Computed values

At the r²SCANh level, B2HLiO4 (P1) shows a calculated bandgap of 7.24 eV.